Simulation summary

When the decomposition of Si2H6* to SiH3SiH2* + H* over silicon-terminated CoSi2(111) with preadsorbed cobalt (5.4 atoms/nm²) (1.12 nm² cell) is calculated with harmonic transition-state theory on rev-vdW-DF2 (remark: this method missed its lab check on clean surfaces' barriers; no saddle was found on the path; may be too fast, as any rise to the separated fragments isn't counted; a reactant or product has no intact minimum), the log10 of the reverse rate constant in s⁻¹ at 300 °C, per site at unit coverages is 8.0.